Calculated properties

Ba3Rh2Sn3 (Cmcm) was studied in r2SCAN meta-GGA, where its plasma frequency equals 2.68 eV, its rms Fermi velocity equals 3.51 ×10⁵ m/s, its resistivity times mean free path equals 25.3 ×10⁻¹⁶ Ω m², its lowest plasma frequency equals 1.73 eV, its highest plasma frequency equals 3.64 eV and its resistivity times mean free path along best axis equals 14.2 ×10⁻¹⁶ Ω m².
Er5S7 (C2/m) was studied in r2SCAN meta-GGA, where its width of hyperbolic range equals 0.59 eV and its mean interband ε2 from 800 to 2500 nm equals 3.3.